When Y2Ge3 [Immm, orthorhombic] is calculated with DFT (PBEsol), the ΘD (elastic) is 344.6 K.
We ran r2SCAN meta-GGA on Ba2HgAsSb [P21/m, monoclinic] and found that its harmonic mean of the directional hole effective masses is 0.137 m₀.
We ran r²SCAN+SOC on the (110) facet of Ba2Zn [I4/mmm, tetragonal] (film 5.7 angstroms in thickness) (remark: doubtful: it includes the strain energy of another functional's geometry) and found that its surface energy σ is 0.39 J m-2.
We ran HSE12s on Co5Cu2 [P3m1, trigonal] and found that its density of electronic states g(E) within roughly 0.4 eV on either side of the Fermi level is 0.324 states/eV per atom, its near-EF spin polarization is -35.29 % and its highest spin magnetic moment among all atomic sites is 2.209 Bohr magnetons.
We ran r2SCAN meta-GGA on Sr2YO3 [C2/m, monoclinic] and found that its theoretical band gap Eg is 0.00 eV.
We ran DFT (PBEsol) on a slab model of the (11-20) surface of V2IrC (about 7 Å thick, orientation given in the ordered crystal's axes, with ruthenium in place of the outermost iridium) and found that its ⟨dNN⟩ is 2.089 angstrom, its z_max − z_min of the atomic positions is 5.827 angstrom and its nearest-neighbour distance from a substitution site to the rest of the slab is 2.383 angstrom.
We ran DFT (PBEsol) on Ti substituting for Zr in cubic BaZrO3 [Pm-3m] (1 in 8) and found that its substitution energy is 1.03 eV.
We ran DFT-LDA on a neutral C interstitial defect in SrAg2Zn [R-3m, rhombohedral] (cell size N_atoms = 32) and found that its density of electronic states g(E) within roughly 0.4 eV on either side of the Fermi level is 0.434 states/eV per atom.